First-principles data

| compound | symmetry | case | theory | result |
|---|---|---|---|---|
| DyCoIn5 | P4/mmm | Mg substituting for In (12-fold site), 1 in 20 | GGA-PBEsol | lattice constant a 4.520 Å; lattice parameter c 7.322 Å; average distance from the dopant site to its 12 nearest neighbors 3.162 Å; volume change per atom -0.270 % |
| brownmillerite-type Sr2In2O5 | - | potassium atom occupying a strontium lattice site (K_Sr), with 12.5% potassium | r²SCAN | lattice constant a 15.93 Å; lattice constant b 6.106 Å; lattice parameter c 5.783 Å; average distance from the dopant site to its 7 nearest neighbors 2.812 Å; volume change per atom 0.147 % |
| alpha-trilithium antimonide | - | mercury atom occupying a lithium lattice site (Hg_Li) (9-fold site), with 16.7% mercury | r²SCAN | lattice constant a 4.680 Å; lattice parameter c 8.512 Å; average distance from the dopant site to its 9 nearest neighbors 2.935 Å |
| MoAlN2 | P3m1 | - | r²SCAN | lattice constant a 2.994 Å; lattice parameter c 5.733 Å; density 5.633 g/cm3; mean NN distance 1.905 Å; shortest nearest-neighbor distance 1.841 Å |
| nickel disilicide | No. 139 | cobalt atom occupying a nickel lattice site (Co_Ni), biaxial ε_∥ = -0.75% on (001), doping level 1/8 | GGA-PBEsol | lattice constant a 3.783 Å; lattice parameter c 5.405 Å; average distance from the dopant site to its 8 nearest neighbors 2.298 Å; volume change per atom -0.775 % |
| cubic niobium stannide | - | lanthanum atom occupying a niobium lattice site (La_Nb), 1 out of 24 | r²SCAN | lattice constant a 5.346 Å; average distance from the dopant site to its 14 nearest neighbors 3.204 Å; volume change per atom 2.370 % |
| W3MoC4 | P-6m2 | - | r²SCAN | lattice constant a 2.912 Å; lattice parameter c 11.33 Å |
| PtCoO2 delafossite | - | tantalum atom occupying a platinum lattice site (Ta_Pt), 1 out of 7 | r²SCAN | lattice constant a 2.832 Å; lattice parameter c 17.91 Å; average distance from the dopant site to its 2 nearest neighbors 1.978 Å; volume change per atom 1.383 % |